First-principles data

At the DFT-r2SCAN level, the 193Ir Mössbauer spectrum of Zn₈CuIr₂ (space group Immm) shows an isomeric shift of iridium referred to Ir metal of 0.03 mm/s.
According to DFT-r2SCAN, the 193Ir Mössbauer spectrum of MgRhIrGe (space group F-43m) has an isomeric shift of iridium referred to Ir metal of -0.96 mm/s and a Mössbauer quadrupole splitting of iridium of 0.00 mm/s.